Within DFT-r2SCAN, KLi5Sn2 [R-3m] is found to have a mass density of 2.82 g/cm3, an E_hull (compound itself excluded from the hull) of 82 meV/atom, a cohesion energy of 2.22 eV/atom and a density of states at the Fermi level of 0.62 per eV per atom.
BaGa2Te4 [Cccm] was studied in r2SCAN+rVV10, where its mass density equals 5.35 g/cm3, its E_hull (compound itself excluded from the hull) equals -47 meV/atom and its cohesion energy equals 3.55 eV/atom.
Within DFT-r2SCAN, Ba2AgPH2 [P63/mmc] is found to have a mass density of 4.88 g/cm3 and a cohesion energy of 3.24 eV/atom.
Within DFT-r2SCAN, HoAuCd [P-62m] is found to have a mass density of 11.82 g/cm3, an E_hull (compound itself excluded from the hull) of -33 meV/atom and a density of states at the Fermi level of 0.57 per eV per atom.
Pd5H4 [I4/m] was studied in DFT-r2SCAN, where its mass density equals 10.49 g/cm3, its E_hull (compound itself excluded from the hull) equals 29 meV/atom, its cohesion energy equals 3.38 eV/atom and its density of states at the Fermi level equals 0.24 per eV per atom.
Rb2KO(NO2) [I4cm] was studied in r2SCAN+rVV10, where its mass density equals 3.14 g/cm3, its E_hull (compound itself excluded from the hull) equals 22 meV/atom and its cohesion energy equals 3.37 eV/atom.
Measurements on SiTe2 (phase not stated) find a density of 4.39 g/cm³. 1T-SiTe2 [P-3m1] was studied in r2SCAN+rVV10, where its mass density equals 5.62 g/cm3, its E_hull (compound itself excluded from the hull) equals 122 meV/atom, its cohesion energy equals 3.24 eV/atom and its density of states at the Fermi level equals 0.49 per eV per atom.
Within r2SCAN+rVV10, Na2TaWO6 [P4/mmm] is found to have a mass density of 7.07 g/cm3, an E_hull (compound itself excluded from the hull) of 32 meV/atom, a cohesion energy of 6.21 eV/atom and a density of states at the Fermi level of 0.15 per eV per atom.
Within DFT-r2SCAN, KBa4B3N6 [Im-3m] is found to have a mass density of 4.49 g/cm3, an E_hull (compound itself excluded from the hull) of -20 meV/atom and a cohesion energy of 5.17 eV/atom.
Rb2AgCeCl6 [Fm-3m] was studied in r2SCAN+rVV10, where its mass density equals 3.36 g/cm3, its E_hull (compound itself excluded from the hull) equals 79 meV/atom and its cohesion energy equals 3.82 eV/atom.
Within r2SCAN+rVV10, ordered In0.5Ga0.5S [Cm] is found to have a mass density of 4.65 g/cm3 and a cohesion energy of 3.64 eV/atom.
LaGa2 [P6/mmm] was studied in DFT-r2SCAN, where its mass density equals 6.44 g/cm3, its E_hull (compound itself excluded from the hull) equals -73 meV/atom, its cohesion energy equals 4.02 eV/atom and its density of states at the Fermi level equals 0.45 per eV per atom.
Within DFT-r2SCAN, AuZn2 [Cmcm] is found to have a mass density of 11.98 g/cm3, an E_hull (compound itself excluded from the hull) of 4 meV/atom, a cohesion energy of 2.31 eV/atom and a density of states at the Fermi level of 0.24 per eV per atom.
Within DFT-r2SCAN, BaGaH [R-3m] is found to have a mass density of 4.70 g/cm3, an E_hull (compound itself excluded from the hull) of 35 meV/atom, a cohesion energy of 2.98 eV/atom and a density of states at the Fermi level of 0.27 per eV per atom.
Within r2SCAN+rVV10, Sc2B2Cl [P63/mmc] is found to have a mass density of 3.76 g/cm3, an E_hull (compound itself excluded from the hull) of 39 meV/atom, a cohesion energy of 5.72 eV/atom and a density of states at the Fermi level of 0.32 per eV per atom.
TbHgPb [P63mc] was studied in DFT-r2SCAN, where its mass density equals 11.86 g/cm3, its E_hull (compound itself excluded from the hull) equals 127 meV/atom and its density of states at the Fermi level equals 0.37 per eV per atom.
Within DFT-r2SCAN, Ti3Te [Pm-3m] is found to have a mass density of 6.38 g/cm3, a cohesion energy of 4.41 eV/atom and a density of states at the Fermi level of 0.962 per eV per atom.
Within DFT-PBE, La2SnTe [R-3m] is found to have a mass density of 6.16 g/cm3, an E_hull (compound itself excluded from the hull) of 1 meV/atom, a cohesion energy of 4.71 eV/atom and a density of states at the Fermi level of 0.26 per eV per atom.
MgBCH [P2/m] was studied in DFT-r2SCAN, where its mass density equals 2.12 g/cm3, its E_hull (compound itself excluded from the hull) equals 14 meV/atom and its cohesion energy equals 4.69 eV/atom.
Experiment gives Ba3Ga2N4 (Pnna) a density of 6.148 g/cm³ (orthorhombic, calculated from X-ray cell). Ba3Ga2N4 [Pnna] was studied in DFT-r2SCAN, where its mass density equals 6.15 g/cm3, its E_hull (compound itself excluded from the hull) equals -21 meV/atom and its cohesion energy equals 4.16 eV/atom.
In the lab, RhSb (Pnma) shows a density of 10.27 g/cm³ (X-ray density). MnP-type RhSb was studied in DFT-r2SCAN, where its mass density equals 10.01 g/cm3, its E_hull (compound itself excluded from the hull) equals -69 meV/atom, its cohesion energy equals 4.52 eV/atom and its density of states at the Fermi level equals 0.37 per eV per atom.
Experimentally, Lu5Si3 (P63/mcm) has a density of 8.884 g/cm³ (X-ray). Within DFT-r2SCAN, Lu5Si3 [P63/mcm] is found to have a mass density of 8.95 g/cm3, an E_hull (compound itself excluded from the hull) of -70 meV/atom, a cohesion energy of 5.22 eV/atom and a density of states at the Fermi level of 0.46 per eV per atom.
In experiments on CaTiO3 (perovskite, Pnma), the density is 4.03 g/cm³ (293 K). calcium titanium trioxide [P4/mbm] was studied in DFT-r2SCAN, where its mass density equals 4.03 g/cm3, its E_hull (compound itself excluded from the hull) equals 25 meV/atom and its cohesion energy equals 6.48 eV/atom.
CaYInTe3 [Imm2] was studied in DFT-PBE, where its mass density equals 5.19 g/cm3, its E_hull (compound itself excluded from the hull) equals 47 meV/atom and its cohesion energy equals 3.78 eV/atom.
SrNi2P2 [I4/mmm] was studied in DFT-PBEsol, where its mass density equals 5.91 g/cm3 and its density of states at the Fermi level equals 0.47 per eV per atom.
InSn [Pmmm] was studied in DFT-r2SCAN, where its mass density equals 7.14 g/cm3, its cohesion energy equals 2.76 eV/atom and its density of states at the Fermi level equals 0.56 per eV per atom.
Pb2ZnMoO6 [R3m] was studied in DFT-r2SCAN, where its mass density equals 8.50 g/cm3, its E_hull (compound itself excluded from the hull) equals 89 meV/atom and its cohesion energy equals 4.65 eV/atom.
Within r2SCAN+rVV10, Li2HgSn [Fm-3m] is found to have a mass density of 7.58 g/cm3, an E_hull (compound itself excluded from the hull) of 16 meV/atom, a cohesion energy of 2.21 eV/atom and a density of states at the Fermi level of 0.30 per eV per atom.
Within DFT-PBEsol, NaOs3O9 [P-3m1] is found to have a mass density of 7.68 g/cm3 and a density of states at the Fermi level of 0.41 per eV per atom.
Within r2SCAN+rVV10, PdTe3Se2 [P-3m1] is found to have a mass density of 7.17 g/cm3, an E_hull (compound itself excluded from the hull) of 114 meV/atom, a cohesion energy of 2.96 eV/atom and a density of states at the Fermi level of 0.43 per eV per atom.
Within DFT-r2SCAN, ThZn2C2 [P-3m1] is found to have a mass density of 9.01 g/cm3 and a cohesion energy of 4.80 eV/atom.
Zn4TeS3 [P-43m] was studied in DFT-r2SCAN, where its mass density equals 4.65 g/cm3 and its cohesion energy equals 2.95 eV/atom.